First-principles data

Task: estimate the DD-PBE0 on HSE06 geometries result for a Ga–vacancy defect pair (Ga_Al–V_N) in wurtzite aluminum nitride (P6_3mc, No. 186) (charge -2, spin 1/2, about Cs symmetry, nucleus: Al with 4 N at 1.86 to 1.90 Å, 5.25 Å from the atom with the most spin, mean of 2 alike) (remark: the isotropic part lacks core polarization).
Answer: isotropic ²⁷Al hyperfine coupling a 26.6 MHz and axial ²⁷Al hyperfine coupling b (A∥ = a + 2b) 1.62 MHz

Task: estimate the HISS result for Cl_O in amorphous Ga-Zn oxide (Ga:Zn = 2:1) (nearest neighbors of the original O atom: Ga (1.94 Å), Zn (1.97 Å), Zn (1.98 Å), Ga (2.13 Å)) (remark: a learned potential made the glass; not checked against measurements; one site in one model).
Answer: Fermi level, counted upwards from the conduction band minimum, at which the ion takes two electrons and parts into a neutral O vacancy and a distant ion (charge +1) -0.37 eV

Task: estimate the B3LYP-D4/C-PCM result for the fourth transition state in the aqueous cleavage of the Sn-O bond of SnF3-OSi(OH)3 (a cluster model of a silicate of Sn) by HF2⁻ (3 further explicit waters, etchant at 1 mol/L, a path on which the metal first binds the new group; at this point: Sn-O breaks).
Answer: Sn-O distance (bond to the leaving group) 2.670 Å and magnitude of the imaginary frequency 64 cm-1

Q: What does one-shot HSE06 on r2SCAN+rVV10 orbitals and geometries give for a freestanding (112)-oriented tetragonal HfO2 (P42/nmc) thin film with a thickness of 8 cation layers (nitrogen incorporated at both surfaces, 1 × (2 N replacing 3 O) per side in each 36 Å² surface cell, axes of the 3.6 × 3.6 × 5.2 Å cell) (remark: not checked against measurements; it may have no barrier to the lower form; only metastable)?
A: The surface energy (mean of both faces, relative to the crystal and free NH3 and H2O at 0 K) is 3.3 J/m2.